Computed values

crystal  space group  method  average nearest-neighbor distance around Hg (CN = 12) [Å]  average nearest-neighbor distance around Ag (CN = 12) [Å]
monoclinic ZrScAg3Hg3  Pm, no. 6  r2SCAN  3.066  3.049